Computed values

compound & case & functional & remark & frozen-atom removal energy (to take neutral F far away with every atom frozen) [eV] \\
\hline
Cl/Si(100)-(2×1) (1 Cl per dimer atom, then Cl → F at 6.8 nm⁻²) & recoil ejection of F from the surface, 1.18 nm² slab at 0 K, outermost F launched along the outward normal, 1 bond to substrate Si & DFT-r2SCAN & this method missed its lab check on differences between elements' cohesive energies & 5.72 \\